DFT results

When P6/mmm ScB2(11-20) on P6/mmm BaAg5(11-21) is calculated with r2SCAN+rVV10, the interface separation energy is 2.17 J/m^2, the closest atomic contact across the interface is 2.23 Å and the work function of ScB₂ minus that of BaAg₅ is 0.451 eV.
We ran r2SCAN+rVV10 on P-3m1 Ba5Ta4O15(0001) on P63/mmc WSe2(0001) and found that its interface separation energy is 0.385 J/m^2, its closest atomic contact across the interface is 3.44 Å and its interface dipole is -0.547 eV.
When the CaCrO₄ (100) [I4₁/amd]/CuAlTe₂ (103) [I-42d] interface is calculated with r2SCAN+rVV10, the interface separation energy is 0.428 J/m^2, the closest atomic contact across the interface is 1.77 Å and the interface dipole is 0.196 eV.
When the NaErS₂ (0001) [R-3m]/Ta₃N₅ (001) [Cmcm] interface is calculated with r2SCAN+rVV10, the interface separation energy is 1.01 J/m^2, the closest atomic contact across the interface is 2.26 Å and the interface dipole is -2.48 eV.
When the Cs₂O (0001) [R-3m]/ScTaO₄ (010) [P2/c] interface is calculated with r2SCAN+rVV10, the interface separation energy is 0.354 J/m^2, the closest atomic contact across the interface is 3.27 Å and the interface dipole is -1.18 eV.
When I41/amd Mo2N(001) on Pnma BaCl2(100) is calculated with r2SCAN+rVV10 (remark: this method failed a lab check: work of separation), the interface separation energy is 0.635 J/m^2.
We ran r2SCAN+rVV10 on Im-3m Mo(100) on Pm-3m RbCaF3(100) (remark: this method failed a lab check: work of separation) and found that its interface separation energy is 1.24 J/m^2.
We ran r2SCAN+rVV10 on the IrAs₃ (110) [Im-3]/CdS (110) [F-43m] interface and found that its interface separation energy is 1.22 J/m^2, its closest atomic contact across the interface is 2.39 Å and its interface dipole is -0.703 eV.
When the TlErS₂ (0001) [R-3m]/PbTiO₃ (100) [P4mm] interface is calculated with r2SCAN+rVV10, the interface separation energy is 0.272 J/m^2, the closest atomic contact across the interface is 2.95 Å and the interface dipole is -0.384 eV.
When the CaSnO₃ (10-14) [R-3]/CdZnTe₂ (100) [P-4m2] [zincblende (110)] interface is calculated with r2SCAN+rVV10, the interface separation energy is 0.492 J/m^2, the closest atomic contact across the interface is 2.19 Å and the interface dipole is -0.439 eV.
We ran r2SCAN+rVV10 on the TiSe (10-10) [P6₃/mmc]/KCuO₂ (010) [Cmcm] interface (remark: this method failed a lab check: work of separation) and found that its interface separation energy is 0.155 J/m^2.
We ran r2SCAN+rVV10 on Fm-3m K2Pt(110) on I-42d CuInS2(110) and found that its interface separation energy is 1.04 J/m^2, its closest atomic contact across the interface is 2.56 Å and its interface dipole is -2.19 eV.
When Au(111) on N-ended MoN(11−20) (δ-MoN structure) is calculated with r2SCAN+rVV10, the work of interfacial separation per unit area is 0.850 J/m^2, the work of adhesion Wad (at most 2γ_metal) is 0.849 J/m^2, the wetting angle is 108 degrees and the metal–substrate distance is 2.01 Å.
We ran r2SCAN+rVV10 on the ScAs (100) [Fm-3m]/Cu (110) [Fm-3m] interface, coincidence cell 4 and found that its interface separation energy is 1.86 J/m^2, its closest atomic contact across the interface is 2.31 Å and its work function of ScAs minus that of Cu is -0.205 eV.
We ran r2SCAN+rVV10 on the TiN (100) [Fm-3m]/NaI (100) [Fm-3m] interface, coincidence cell 2 (remark: this method failed a lab check: work of separation) and found that its interface separation energy is 0.334 J/m^2.
When the ScS (100) [Fm-3m]/LaPd₃ (100) [Pm-3m] interface is calculated with r2SCAN+rVV10, the interface separation energy is 2.17 J/m^2, the closest atomic contact across the interface is 2.49 Å and the work function of ScS minus that of LaPd₃ is -2.18 eV.
When the Na₂HgO₂ (001) [I4/mmm]/Y₂MoO₆ (110) [C2/c] interface is calculated with r2SCAN+rVV10, the interface separation energy is 0.210 J/m^2, the closest atomic contact across the interface is 2.46 Å and the interface dipole is -2.18 eV.
When the Mg (0001) [P6₃/mmc]/CdS (111)A [F-43m] interface is calculated with r2SCAN+rVV10 (remark: this method failed a lab check: work of separation), the interface separation energy is 1.12 J/m^2.
When Rh (111)/HfO₂ (100) (polar orthorhombic hafnia type) is calculated with r2SCAN+rVV10 (remark: this method failed a lab check: a work of adhesion's change between two substrates), the work of interfacial separation per unit area is 1.62 J/m^2, the work of adhesion Wad (at most 2γ_metal) is 1.62 J/m^2 and the wetting angle is 113 degrees.
When Fm-3m CaF2(111) on P21/c La2SiO5(010) is calculated with r2SCAN+rVV10, the interface separation energy is 0.673 J/m^2, the closest atomic contact across the interface is 2.19 Å and the interface dipole is -0.0400 eV.
We ran r2SCAN+rVV10 on the Na₂HgO₂ (001) [I4/mmm]/Si (100) [Fd-3m] interface and found that its interface separation energy is 1.83 J/m^2, its closest atomic contact across the interface is 1.59 Å and its interface dipole is -1.03 eV.
We ran r2SCAN+rVV10 on the LaS (100) [Fm-3m]/ScSb (100) [Fm-3m] interface and found that its interface separation energy is 1.47 J/m^2, its closest atomic contact across the interface is 2.78 Å and its work function of LaS minus that of ScSb is -2.25 eV.
We ran r2SCAN+rVV10 on the Zr₅Si₃ (10-10) [P6₃/mcm]/HfPdSn (110) [F-43m] interface (remark: this method failed a lab check: work of separation) and found that its interface separation energy is 3.46 J/m^2.
When the Ba₂Bi₂O₅ (10-1) [P2₁/c]/SnTe (111) [Fm-3m] interface is calculated with r2SCAN+rVV10, the interface separation energy is 0.630 J/m^2, the closest atomic contact across the interface is 2.15 Å and the interface dipole is -1.80 eV.